crystal  symmetry  case  method  remark  result
amorphous In-Ga-Zn-O (In:Ga:Zn = 2:1:3)  -  Zn atom (neighbours O at 1.89, 1.90, 2.02 and 2.02 Å; nearest metal Ga at 2.88 Å; 2.48 Å from the defect) at interstitial H (charge +1; as a hydroxyl; nearest metals Zn at 2.5 Å, Zn at 2.5 Å, In at 2.7 Å, Zn at 2.7 Å and In at 3.0 Å)  HSE06 ΔSCF on r2SCAN geometries  not checked against measurements; a learned potential made the glass; without the cell's charged background, about 0.2 eV higher per unit of positive charge  Zn 2p XPS binding energy shift vs. the mean over Zn atoms in the defect-free film 0.31 eV
am-InGaZnO₄  -  Zn atom (with a share of the trapped electrons; neighbours O at 1.97 and 2.07 Å; H at 2.02 Å; nearest metal In at 2.75 Å; 1.91 Å from the defect) at an O vacancy holding one H (charge -1; as H on metal; the missing O was bonded to 1 Ga and 2 Zn; nearest metals Ga at 1.7 Å, Zn at 1.9 Å, Zn at 2.1 Å, Ga at 3.2 Å and Ga at 3.6 Å)  LAK ΔSCF on r2SCAN geometries  not checked against measurements; a learned potential made the glass; it may ionize in a larger cell; metals trap two of the electrons, and in HSE06 such forms are almost never as stable as charge +1; without the cell's charged background, about 0.2 eV higher per unit of positive charge  Zn 2p XPS binding energy shift vs. the mean over Zn atoms in the defect-free film 0.13 eV
In-Zn-O in the amorphous phase (In:Zn at. ratio 1:3)  -  Zn atom (neighbours O at 1.99, 1.99 and 1.99 Å; H at 1.62 Å; nearest metal Zn at 2.91 Å; 1.62 Å from the defect) at interstitial H (charge -1; as H on metal; nearest metals Zn at 1.6 Å, Zn at 1.8 Å, In at 2.2 Å, Zn at 2.6 Å and Zn at 3.4 Å)  LAK ΔSCF on r2SCAN geometries  not checked against measurements; a learned potential made the glass; usually not the lowest form at this charge; includes a lasting rearrangement of the glass; without the cell's charged background, about 0.2 eV higher per unit of positive charge  Zn 2p XPS binding energy shift vs. the mean over Zn atoms in the defect-free film 0.29 eV
In-Zn-O in the amorphous phase (In:Zn at. ratio 1:5)  -  random atom, defect-free  r2SCAN ΔSCF  not checked against measurements; a learned potential made the glass  shift in Zn 2p core-electron binding energy (ΔCEBE) from the Zn average of the film without defects, minimum of 4 sites -0.19 eV; Eb(Zn 2p, highest of 4 sites) − Eb(Zn 2p, defect-free film mean) 0.25 eV; Zn 2p binding energy shift scatter (1σ, 4 sites) 0.19 eV
amorphous InGaZnO₄ with an amorphous Al₂O₃ overlayer  -  Zn atom (bonded to 4 O at 1.91 to 2.10 Å; 1.8 Å into the amorphous InGaZnO4 from the interface) in a stack  PBEsol ΔSCF on HSE06 geometries  atoms' shifts narrowly missed their lab check; one small model of the interface  Zn 2p core-level shift with respect to the mean binding energy in the a-InGaZnO₄ interior 0.25 eV; initial-state component of the zinc 2p chemical shift from the mean peak position inside the amorphous InGaZnO₄ 0.10 eV; ΔBE(Zn 2p) from final-state screening (vs. a-InGaZnO₄ interior average) 0.15 eV
wurtzite ZnO  P63mc  Pb on Zn's site, charge +2, atom: Zn with 4 O at 1.93 to 2.07 Å, 3.3 Å from the defect  PBEsol ΔSCF on r2SCAN geometries  such values missed their lab check, which had only other elements  binding-energy shift of the Zn 2p photoemission peak from its position in the defect-free material 0.90 eV
amorphous SiO2 on amorphous InGaZnO4  -  Zn atom (bonded to 4 O at 1.94 to 2.05 Å; 0.1 Å into the amorphous InGaZnO4 from the interface) in a stack  r2SCAN ΔSCF on HSE06 geometries  atoms' shifts narrowly missed their lab check; one small model of the interface  Zn 2p core-level shift with respect to the mean binding energy in the a-InGaZnO₄ interior 0.35 eV
In-Zn-O in the amorphous phase (In:Zn at. ratio 5:1)  -  Zn atom (neighbours O at 1.95, 2.01, 2.07 and 2.13 Å; nearest metal Zn at 3.26 Å), defect-free, quenched sample 1  r2SCAN ΔSCF  not checked against measurements; a learned potential made the glass  Zn 2p XPS binding energy shift vs. the mean over Zn atoms in the defect-free film 0.20 eV
amorphous Ga-Zn oxide (Ga:Zn = 1:5)  -  Zn atom (neighbours O at 1.98, 2.00 and 2.06 Å; H at 1.67 Å; nearest metal Zn at 2.88 Å; 1.67 Å from the defect) at an O vacancy holding one H (charge -1; as H on metal; the missing O was bonded to 1 Ga and 2 Zn; nearest metals Zn at 1.8 Å, Zn at 2.1 Å, Zn at 2.7 Å, Zn at 2.7 Å and Ga at 2.9 Å)  r2SCAN ΔSCF  not checked against measurements; a learned potential made the glass; metals trap two of the electrons, and in HSE06 such forms are almost never as stable as charge +1; without the cell's charged background, about 0.2 eV higher per unit of positive charge  Zn 2p XPS binding energy shift vs. the mean over Zn atoms in the defect-free film -0.07 eV
amorphous In₃GaZn₂O₈ with an amorphous Al₂O₃ overlayer  -  Zn atom (bonded to 4 O at 1.92 to 2.02 Å; 2.5 Å from the defect's centre; 0.4 Å into the amorphous In3GaZn2O8 from the interface) at an O vacancy with added NH (charge +3; spin moment 1 μB; 1.0 Å into the amorphous In3GaZn2O8 from the interface) in a stack  HSE06 ΔSCF  atoms' shifts narrowly missed their lab check; one small model of the interface; the mean of any spin-split line; includes a wider rearrangement of the stack; atoms move off their sites  Zn 2p binding energy shift with respect to the same atom without the defect 1.03 eV
amorphous In-Ga-Zn-O (In:Ga:Zn = 5:1:6)  -  Zn atom (neighbours O at 1.98, 1.98, 2.04, 2.08 and 2.43 Å; nearest metal Zn at 2.90 Å), defect-free, quenched sample 4  r2SCAN ΔSCF  not checked against measurements; a learned potential made the glass  Zn 2p XPS binding energy shift vs. the mean over Zn atoms in the defect-free film 0.07 eV
amorphous In-Ga-Zn-O (In:Ga:Zn = 2:1:2)  -  Zn atom (neighbours O at 1.92, 1.95, 1.99 and 2.04 Å; nearest metal Zn at 2.92 Å), defect-free, quenched sample 2  HSE06 ΔSCF on r2SCAN geometries  not checked against measurements; a learned potential made the glass  Zn 2p XPS binding energy shift vs. the mean over Zn atoms in the defect-free film -0.18 eV
amorphous In-Ga-Zn-O (In:Ga:Zn = 1:1:2)  -  Zn atom (neighbours O at 1.87, 1.89 and 1.90 Å; nearest metal Zn at 2.70 Å; 2.41 Å from the defect) at an O vacancy (charge +2; the missing O was bonded to 1 In, 1 Ga and 2 Zn; nearest metals Zn at 2.4 Å, In at 2.4 Å, Zn at 2.6 Å, Ga at 2.8 Å and Ga at 3.6 Å)  LAK ΔSCF on r2SCAN geometries  not checked against measurements; a learned potential made the glass; includes a lasting rearrangement of the glass; without the cell's charged background, about 0.2 eV higher per unit of positive charge  Zn 2p XPS binding energy shift vs. the mean over Zn atoms in the defect-free film 0.93 eV
amorphous In-Ga-Zn-O (In:Ga:Zn = 1:3:6)  -  Zn atom (neighbours O at 1.91, 1.93, 1.99 and 2.05 Å; nearest metal Ga at 2.87 Å), defect-free, quenched sample 4  LAK ΔSCF on r2SCAN geometries  not checked against measurements; a learned potential made the glass  Zn 2p XPS binding energy shift vs. the mean over Zn atoms in the defect-free film -0.40 eV
amorphous In-Ga-Zn oxide (In:Ga:Zn = 4:2:3)  -  Zn atom (neighbours O at 1.95, 1.96, 1.97 and 2.07 Å; nearest metal Zn at 2.93 Å; 2.36 Å from the defect) at an O vacancy (charge +2; the missing O was bonded to 2 In and 2 Zn; nearest metals In at 2.2 Å, Zn at 2.3 Å, Zn at 2.4 Å, In at 2.5 Å and In at 3.4 Å)  r2SCAN ΔSCF  not checked against measurements; a learned potential made the glass; without the cell's charged background, about 0.2 eV higher per unit of positive charge  Zn 2p XPS binding energy shift vs. the mean over Zn atoms in the defect-free film 0.33 eV
Ga-Zn-O in the amorphous phase (Ga:Zn at. ratio 1:1)  -  Zn atom (neighbours O at 1.90, 1.95, 2.02 and 2.02 Å; nearest metal Ga at 2.81 Å; 2.21 Å from the defect) at an O vacancy (charge +2; the missing O was bonded to 1 Ga and 2 Zn; nearest metals Ga at 1.8 Å, Zn at 2.1 Å, Zn at 2.2 Å, Ga at 3.2 Å and Zn at 3.5 Å)  r2SCAN ΔSCF  not checked against measurements; a learned potential made the glass; without the cell's charged background, about 0.2 eV higher per unit of positive charge  Zn 2p XPS binding energy shift vs. the mean over Zn atoms in the defect-free film 0.04 eV
In-Zn-O in the amorphous phase (In:Zn at. ratio 1:1)  -  Zn atom (neighbours O at 1.85, 1.89 and 1.94 Å; nearest metal Zn at 2.93 Å; 2.16 Å from the defect) at an O vacancy (charge +2; the missing O was bonded to 1 In and 3 Zn; nearest metals Zn at 2.0 Å, Zn at 2.2 Å, Zn at 2.5 Å, In at 2.6 Å and Zn at 3.4 Å)  LAK ΔSCF on r2SCAN geometries  not checked against measurements; a learned potential made the glass; without the cell's charged background, about 0.2 eV higher per unit of positive charge  Zn 2p XPS binding energy shift vs. the mean over Zn atoms in the defect-free film 0.91 eV
amorphous In-Ga-Zn oxide (In:Ga:Zn = 2:1:1)  -  Zn atom (neighbours O at 1.87, 1.91, 1.99 and 2.15 Å; nearest metal Ga at 3.10 Å; 1.85 Å from the defect) at an O vacancy (charge +2; the missing O was bonded to 1 In, 1 Ga and 2 Zn; nearest metals Zn at 1.9 Å, Ga at 2.0 Å, In at 2.0 Å, Zn at 2.7 Å and Zn at 3.7 Å)  HSE06 ΔSCF on r2SCAN geometries  not checked against measurements; a learned potential made the glass; includes a lasting rearrangement of the glass; without the cell's charged background, about 0.2 eV higher per unit of positive charge  Zn 2p XPS binding energy shift vs. the mean over Zn atoms in the defect-free film 0.24 eV
amorphous InGaZnO₄ with an amorphous HfO₂ overlayer  -  Zn atom (bonded to 3 O at 1.84 to 2.00 Å; 0.5 Å into the amorphous InGaZnO4 from the interface) in a stack  PBEsol ΔSCF on HSE06 geometries  atoms' shifts narrowly missed their lab check; one small model of the interface  Zn 2p core-level shift with respect to the mean binding energy in the a-InGaZnO₄ interior -0.33 eV; initial-state component of the zinc 2p chemical shift from the mean peak position inside the amorphous InGaZnO₄ -0.18 eV; ΔBE(Zn 2p) from final-state screening (vs. a-InGaZnO₄ interior average) -0.15 eV
amorphous In-Ga-Zn oxide (In:Ga:Zn = 4:1:1)  -  Zn atom (neighbours O at 1.89, 1.99 and 2.11 Å; H at 1.66 Å; nearest metal Ga at 2.74 Å; 1.66 Å from the defect) at interstitial H (charge -1; as H on metal; nearest metals Zn at 1.7 Å, In at 2.1 Å, Ga at 2.2 Å, In at 3.2 Å and In at 3.7 Å)  HSE06 ΔSCF on r2SCAN geometries  not checked against measurements; a learned potential made the glass; usually not the lowest form at this charge; includes a lasting rearrangement of the glass; without the cell's charged background, about 0.2 eV higher per unit of positive charge  Zn 2p XPS binding energy shift vs. the mean over Zn atoms in the defect-free film 0.11 eV
amorphous InGaZn₄O₇ with an amorphous Al₂O₃ overlayer  -  Zn atom (bonded to 3 O at 1.86 to 1.93 Å; 3.3 Å from the defect's centre; 1.6 Å into the amorphous InGaZn4O7 from the interface) at an O vacancy with 2 N in place of 2 O beside it (charge 0; 1.3 Å into the amorphous Al2O3 from the interface) in a stack  HSE06 ΔSCF  atoms' shifts narrowly missed their lab check; one small model of the interface; includes a wider rearrangement of the stack; atoms move off their sites  Zn 2p BE shift (reference: mean peak position inside the amorphous InGaZn₄O₇, defect absent) 0.60 eV
In-Zn-O in the amorphous phase (In:Zn at. ratio 1:2)  -  Zn atom (neighbours O at 1.91, 1.92 and 1.96 Å; H at 1.78 Å; nearest metal In at 2.97 Å; 1.78 Å from the defect) at an O vacancy holding two H (charge 0; as two H on metals; the missing O was bonded to 2 In and 2 Zn; nearest metals Zn at 1.9 Å, In at 2.1 Å, In at 2.2 Å, Zn at 3.0 Å and Zn at 3.3 Å)  LAK ΔSCF on r2SCAN geometries  not checked against measurements; a learned potential made the glass  Zn 2p XPS binding energy shift vs. the mean over Zn atoms in the defect-free film 0.25 eV
amorphous In-Ga-Zn-O (In:Ga:Zn = 3:1:2)  -  random atom, defect-free  LAK ΔSCF on r2SCAN geometries  not checked against measurements; a learned potential made the glass  Zn 2p core-level shift (CLS) averaged over 14 sites and referenced to the mean Zn binding energy in the defect-free film -0.07 eV; shift in Zn 2p core-electron binding energy (ΔCEBE) from the Zn average of the film without defects, minimum of 14 sites -0.37 eV; Eb(Zn 2p, highest of 14 sites) − Eb(Zn 2p, defect-free film mean) 0.29 eV; Zn 2p binding energy shift scatter (1σ, 14 sites) 0.19 eV